PBE0-D3(BJ)/SMD//B3LYP-D4 with no outer waters run on ligand exchange [Hg(H2O)6]²⁺ + C5H7O2⁻ ⇄ [Hg(C5H7O2)(H2O)]⁺ + 5 H2O in aqueous medium, ligand, in any protonation state: acetylacetonate (remark: the same calculation in ωB97M-V/SMD missed its lab check; the method's mean absolute error on like measurements is 8.8 log units) finished: log10 of the stability constant at 25 °C = 23.4
r2SCAN-D4/SMD//B3LYP-D4 with no outer waters run on reaction [Ga(H2O)6]³⁺ + SO3²⁻ ⇌ [Ga(SO3)(H2O)5]⁺ + H2O in aqueous solution, ligand, in any protonation state: sulfite (remark: the same calculation in ωB97M-V/SMD missed its lab check; the method's mean absolute error on like measurements is 8.8 log units) finished: log10 of the stability constant at 25 °C = 28.8
PBE0-D3(BJ)/SMD//B3LYP-D4 with no outer waters run on Ca(H2O)9²⁺ + Cl⁻ = CaCl(H2O)6⁺ + 3 H2O (aqueous) (remark: the same calculation in ωB97M-V/SMD missed its lab check; the method's mean absolute error on like measurements is 8.8 log units) finished: log10 of the stability constant at 25 °C = 8.7
PBE0-D3(BJ)/SMD//B3LYP-D4 with 12 explicit outer waters run on aqueous equilibrium [TiF6]²⁻ + F⁻ ⇌ [TiF7]³⁻ (remark: the same calculation in ωB97M-V/SMD missed its lab check; the method's mean absolute error on like measurements is 2.2 log units; a species often fell apart among outer waters) finished: log10 of the stability constant at 25 °C = -17.1
ωB97M-V/C-PCM//B3LYP-D4 with no outer waters run on the aqueous equilibrium [Fe(H2O)6]³⁺ + C6H4NO2⁻ ⇌ [Fe(C6H4NO2)(H2O)4]²⁺ + 2 H2O, ligand, in any protonation state: picolinate (remark: the same calculation in ωB97M-V/SMD missed its lab check) finished: log10 of the stability constant at 25 °C = 28.2
LC-ωPBE-D3(BJ)/SMD//B3LYP-D4 with no outer waters run on [PtCl(H2O)3]⁺ + Cl⁻ ⇌ [PtCl2(H2O)2] + H2O in water (remark: the same calculation in ωB97M-V/SMD missed its lab check; the method's mean absolute error on like measurements is 8.8 log units) finished: log10 of the stability constant at 25 °C = 14.9
DLPNO-CCSD(T)/CBS//B3LYP-D4 plus ωB97M-V/SMD solvation with no outer waters run on equilibrium [AlF3(H2O)3](aq) + F⁻(aq) ⇌ [AlF4(H2O)2]⁻(aq) + H2O (remark: the same calculation in ωB97M-V/SMD missed its lab check; the method's mean absolute error on like measurements is 9.5 log units) finished: log10 of the stability constant at 25 °C = 17.0
LC-ωPBE-D3(BJ)/SMD//B3LYP-D4 with no outer waters run on ligand exchange [Zn(H2O)6]²⁺ + H2P2O7²⁻ ⇄ [Zn(H2P2O7)(H2O)4]⁰ + 2 H2O in aqueous medium, ligand, in any protonation state: pyrophosphate (remark: the same calculation in ωB97M-V/SMD missed its lab check; the method's mean absolute error on like measurements is 8.8 log units) finished: log10 of the stability constant at 25 °C = 12.7
LC-ωPBE-D3(BJ)/SMD//B3LYP-D4 with no outer waters run on ligand exchange [Ni(H2O)6]²⁺ + C2H6O7P2²⁻ ⇄ [Ni(C2H6O7P2)(H2O)4]⁰ + 2 H2O in aqueous medium, ligand, in any protonation state: 1-hydroxyethane-1,1-diphosphonate (remark: the same calculation in ωB97M-V/SMD missed its lab check; the method's mean absolute error on like measurements is 8.8 log units) finished: log10 of the stability constant at 25 °C = 16.2
DLPNO-CCSD(T)/CBS//B3LYP-D4 plus ωB97M-V/SMD solvation with no outer waters run on [Ga(NH3)2(H2O)4]^3+ + NH3 <=> [Ga(NH3)3(H2O)3]^3+ + H2O (aqueous) (remark: the same calculation in ωB97M-V/SMD missed its lab check; the method's mean absolute error on like measurements is 9.5 log units) finished: log10 of the stability constant at 25 °C = 6.5
PBE0-D3(BJ)/SMD//B3LYP-D4 with no outer waters run on CN⁻ binding to [Ag(H2O)5]⁺ in water to give [Ag(CN)(H2O)2] with release of 3 H2O, ligand, in any protonation state: cyanide (remark: the same calculation in ωB97M-V/SMD missed its lab check; the method's mean absolute error on like measurements is 8.8 log units; a structure keeps a stray imaginary mode) finished: log10 of the stability constant at 25 °C = 21.1
ωB97M-V/SMD//B3LYP-D4 with 12 explicit outer waters run on the aqueous equilibrium [Ru(H2O)6]³⁺ + C2H4O7P2⁴⁻ ⇌ [Ru(C2H5O7P2)(OH)(H2O)3]⁻ + 2 H2O, ligand, in any protonation state: 1-hydroxyethane-1,1-diphosphonate (remark: this method missed its lab check; the method's mean absolute error on like measurements is 1.8 log units) finished: log10 of the stability constant at 25 °C = 22.9, standard Gibbs free energy change for the reaction at 25 °C = -130.6 kJ mol⁻¹
ωB97M-V/C-PCM//B3LYP-D4 with no outer waters run on equilibrium [ZnCl2(H2O)2](aq) + Cl⁻(aq) ⇌ [ZnCl3(H2O)]⁻(aq) + H2O (remark: the same calculation in ωB97M-V/SMD missed its lab check) finished: log10 of the stability constant at 25 °C = 6.9
DLPNO-CCSD(T)/CBS//B3LYP-D4 plus ωB97M-V/SMD solvation with no outer waters run on the aqueous equilibrium [CoCl2(H2O)4]⁺ + Cl⁻ ⇌ [CoCl3(H2O)3] + H2O (remark: the same calculation in ωB97M-V/SMD missed its lab check; the method's mean absolute error on like measurements is 9.5 log units; a closed shell was kept, though an open one is lower; a large T1 diagnostic) finished: log10 of the stability constant at 25 °C = 11.7
ωB97M-V/C-PCM//B3LYP-D4 with no outer waters run on aqueous equilibrium [Al(H2O)6]³⁺ + P2O7⁴⁻ ⇌ [Al(HP2O7)(OH)(H2O)3]⁻ + 2 H2O, ligand, in any protonation state: pyrophosphate (remark: the same calculation in ωB97M-V/SMD missed its lab check) finished: log10 of the stability constant at 25 °C = 73.1
DLPNO-CCSD(T)/CBS//B3LYP-D4 plus ωB97M-V/SMD solvation with no outer waters run on C6H4N3⁻ binding to [Ag(H2O)5]⁺ in water to give [Ag(C6H4N3)(H2O)] with release of 4 H2O, ligand, in any protonation state: benzotriazole (remark: the same calculation in ωB97M-V/SMD missed its lab check; the method's mean absolute error on like measurements is 9.5 log units; a structure keeps a stray imaginary mode) finished: log10 of the stability constant at 25 °C = 13.3